{"formula": "HfRb₂F₆", "sg": "P3̄m1", "xc": "OFR2", "theoretical VBM–CBM gap [eV]": 7.4}
{"formula": "Ga₅In₃Te₄Se₄", "sg": "Pm", "case": "I atom occupying a Se lattice site (I_Se) (site 4 of 4), 1 in 8", "xc": "r2SCAN+D3(BJ)", "remark": "doubtful", "ΔE_sub [eV]": 1.2}
{"formula": "Zn₂AuLaSi", "sg": "Imm2", "case": "(100) surface plane, 12.7 Å film", "xc": "SevenNet-0 (machine-learned potential)", "E_surf [J/m^2]": 0.8}
{"formula": "ZnSrO₂", "sg": "Pnma", "case": "(100) surface plane, 5.8 Å film", "xc": "GGA-PBEsol", "remark": "doubtful: the cells may differ in a second way, such as a distortion that only some of them made, so their differences needn't come from the stated change", "E_surf [J/m^2]": 1.0}
{"formula": "Mg5Pt2", "sg": "C2/c", "case": "(001) surface, 7.5 Å film", "xc": "r²SCAN", "work function Φ [eV]": 3.9}
{"formula": "Hf2CoSi2", "sg": "C2/m", "case": "(010) surface, 5.8 Å film", "xc": "GGA-PBEsol", "density of states within about 0.2 eV of the Fermi energy [states/eV per atom]": 1.008}
{"formula": "Zn₄Cd₂S₃Te₃", "sg": "P3m1", "case": "neutral vacancy on the S sublattice (V_S) (next to 4 Zn), 48-atom cell, from the pure elements", "xc": "PET-MAD-S 1.6 (machine-learned potential)", "defect formation enthalpy ΔH_f [eV]": 3.6}
{"formula": "Zn₂Cd₃S₃Te₂", "sg": "Cm", "case": "Al atom occupying a Cd lattice site (Al_Cd) (site 2 of 3), 1 in 9", "xc": "HSE", "theoretical largest eigenvalue gap in the neighborhood of the Fermi level [eV]": 1.458, "theoretical energy gap between occupied and unoccupied states [eV]": 0.000}
{"formula": "NaBa2RuO6", "case": "(110) film, about 12 Å thick, with S for the outermost O", "xc": "HSE", "remark": "doubtful", "E_vac − E_CBM [eV]": 4.9}
{"formula": "Ga₃In₅P₅Sb₃", "sg": "P1", "case": "Cd atom occupying a Ga lattice site (Cd_Ga) (site 2 of 3), 1 in 6", "xc": "HSE", "theoretical energy gap between occupied and unoccupied states [eV]": 0.000}
{"formula": "ZnPt₃Ca₂", "sg": "R3̄m", "case": "neutral O interstitial (Oᵢ), 24-atom cell, from the pure elements", "xc": "SOGGA11", "remark": "doubtful: it includes the strain energy of another functional's geometry", "defect formation enthalpy ΔH_f [eV]": -0.1}
{"formula": "CoNiCu", "sg": "P4mm", "case": "neutral Co-on-Ni antisite (next to 4 Cu and 8 Ni), 54-atom cell", "xc": "r²SCAN", "average outward displacement of the defect's nearest neighbors [Å]": 0.002, "maximum host-atom displacement [Å]": 0.013}
{"formula": "Sc₈P₂As₂BiSb₃", "sg": "C2/m", "xc": "GGA-PBEsol", "enthalpy of formation [eV atom⁻¹]": -1.1}
{"formula": "Hg₂CdMgTe₄", "sg": "R3m", "xc": "HSE12", "theoretical direct band gap [eV]": 0.999}
{"formula": "FeLaBa₂O₆", "sg": "Fm3̄m", "case": "neutral native O interstitial (Oᵢ), 30-atom cell", "xc": "r2SCAN+rVV10", "remark": "not the ground state", "total spin magnetic moment of the cell [Bohr magnetons]": 9, "maximum site-projected spin moment [Bohr magnetons]": 2.546}
{"formula": "Pt₅Se₈Te₂", "sg": "P3m1", "case": "I atom occupying a Se lattice site (I_Se) (site 2 of 8), 1 in 32", "xc": "r²SCAN", "density of states within about 0.4 eV of the Fermi energy [states/eV per atom]": 0.325}
{"formula": "Ni₄SrO₈", "sg": "R3̄m", "case": "Hf atom occupying a Ni lattice site (Hf_Ni) (site 1 of 2), 1 in 8", "xc": "r²SCAN", "remark": "doubtful: it includes the strain energy of another functional's geometry", "ΔE_sub [eV]": -7.6}
{"formula": "AlGa₂ScN₄", "sg": "Pm", "xc": "PET-MAD-S 1.6 (machine-learned potential)", "bulk elastic modulus [GPa]": 178}
{"formula": "BiSn₃Sc₂", "sg": "I4₁/amd", "case": "Ge atom occupying a Sn lattice site (Ge_Sn) (next to 2 Bi, 6 Sc and 4 Sn), 1 in 12", "xc": "r²SCAN", "density of states within about 0.4 eV of the Fermi energy [states/eV per atom]": 0.430}
{"formula": "purple gold (Al₂Au)", "case": "Mg atom occupying an Al lattice site (Mg_Al), 1 in 32", "xc": "GGA-PBEsol", "remark": "doubtful", "density of states within about 0.4 eV of the Fermi energy [states/eV per atom]": 0.344}
{"formula": "Sn₃In₁₂Mg", "sg": "P4/mmm", "case": "neutral vacancy on the Sn sublattice (V_Sn) (site 1 of 2), 32-atom cell", "xc": "r²SCAN", "density of states within about 0.4 eV of the Fermi energy [states/eV per atom]": 0.422}
{"formula": "AlGa₂Ni₄Y", "sg": "R3̄m", "case": "(112̄0) surface plane, 4.0 Å film", "xc": "PET-OMat-S (machine-learned potential)", "E_surf [J/m^2]": 1.5}
{"formula": "CoAsO₄", "sg": "Imma", "case": "Sn atom occupying an As lattice site (Sn_As), 1 in 4", "xc": "r²SCAN", "total spin magnetic moment of the cell [Bohr magnetons]": 1, "maximum site-projected spin moment [Bohr magnetons]": 0.173}
{"formula": "ZnLaF₅", "sg": "C2/c", "case": "neutral O interstitial (Oᵢ), 28-atom cell, from the pure elements", "xc": "r²SCAN", "defect formation enthalpy ΔH_f [eV]": 2.4}
{"formula": "AuPdTi₂Zr₂", "sg": "I4̄m2", "xc": "GGA-PBEsol", "bulk elastic modulus [GPa]": 139}
{"formula": "Ga₂Si₂O₇", "sg": "C2/m", "xc": "MACE-MPA-0 (machine-learned potential)", "mean atomic volume [Å³ per atom]": 11}
{"formula": "MnCrIn₂O₆", "sg": "P1", "xc": "HSE", "theoretical largest eigenvalue gap in the neighborhood of the Fermi level [eV]": 2.360, "theoretical energy gap between occupied and unoccupied states [eV]": 2.360, "maximum site-projected spin moment [Bohr magnetons]": 3.517}
{"formula": "B3 AlSb", "case": "Pb atom occupying an Al lattice site (Pb_Al), 1 in 27", "xc": "r²SCAN", "a [Å]": 6.204, "average bond length at the dopant site (4 nearest neighbors) [Å]": 2.928, "change in cell volume per atom [%]": 1.299}
{"formula": "Co2Ni7", "case": "(11-20) film, about 8 Å thick ({211} on the underlying cubic axes)", "xc": "GGA-PBEsol", "a [Å]": 6.001, "unit cell dimension b [Å]": 7.347, "mean nearest-neighbor separation [Å]": 2.388, "z_max − z_min of the atomic positions [Å]": 7.546}
{"formula": "Ga₂Pt₂Ba", "sg": "P4/nmm", "xc": "HSE", "theoretical VBM–CBM gap [eV]": 0.0}
{"formula": "Al₆AuPd₅", "sg": "P2/m", "xc": "GGA-PBEsol", "mean atomic volume [Å³ per atom]": 14}
{"formula": "BiAlS₂", "sg": "R3̄m", "case": "(112̄0) surface plane, 5.2 Å film", "xc": "HISS", "theoretical direct band gap [eV]": 0.169}